Calculated properties

Calculations on gaseous BiOCl⁺ (doublet, cation of: chlorooxobismuth) with ωB97X-D3(BJ) yield a Bi Hirshfeld charge of 1.09 e, an O Hirshfeld charge of -0.11 e, a Cl Hirshfeld charge of 0.01 e, a Hirshfeld Nα − Nβ for the Bi atom of -0.02, a Hirshfeld Nα − Nβ for the O atom of 0.98 and a Hirshfeld Nα − Nβ for the Cl atom of 0.04.

With LAK on r2SCAN geometries, we obtain for an In atom (bonded to 5 O; 3.45 Å from the defect) (the lower in coupling of 2 such) at an O vacancy holding one H (charge -1; as H on metal; the missing O was bonded to 2 In and 1 Ga; nearest metals In at 2.0 Å, In at 2.0 Å, In at 3.4 Å, In at 3.4 Å and In at 3.5 Å) in amorphous In-Ga oxide (In:Ga = 3:1) (remark: such values missed their lab check, which had only other elements; a learned potential made the glass; metals trap two of the electrons, and in HSE06 such forms are almost never as stable as charge +1; the sign means little, as η is near 1) a ¹¹⁵In nuclear quadrupole coupling constant (C_Q) of 189 MHz.